Simulation summary

| formula | space group | system | functional | remark | result |
|---|---|---|---|---|---|
| TeS | C2 | - | RPA@r2SCAN | - | formation energy per atom 0.0 eV/atom |
| ZrTiC2 | R-3m | - | LDA | - | density of states within about 0.2 eV of the Fermi energy 0.156 states/eV per atom; Fermi velocity averaged over the Fermi surface 5.480 10⁵ m/s |
| Sr2ZnPAs (100) | P2_1/m | 7.0 Å thin film | PBEsol+D3(BJ) | doubtful: it includes the strain energy of another functional's geometry | specific surface energy 0.7 J/m^2 |
| Sc2Zr2N3 | - | slab cut parallel to the (001) plane, slab thickness of about 11 Å, surface indexed in the ordered cell | PBEsol | - | lattice constant a 3.212 Å; lattice constant b 10.60 Å; mean nearest-neighbour (NN) spacing 2.148 Å; thickness d from the bottommost to the topmost atom 9.172 Å |
| LaPtPdIn | - | slab cut parallel to the (10-10) plane, thickness ~8 Å, Lu replacing the outermost La atoms | rev-vdW-DF2 | - | WF 4.1 eV |
| Mg2CdZnO4 | Pm | neutral missing O atom (site 1 of 8), 64-atom simulation cell, with respect to the elemental phases | PBEsol | - | E_form 2.8 eV |
| PtSi2 (100) | Pnnm | 11.3 Å thin film | HSE06 | - | WF 4.9 eV |
| WRh2Co | - | (100) film, about 8 Å thick ({0001} on the underlying hexagonal axes), with Ir for the outermost Co | GAM | - | density of states within about 0.2 eV of the Fermi energy 0.823 states/eV per atom; spin polarization P close to the Fermi level -21.82 %; highest spin moment of any atom 1.424 Bohr magnetons |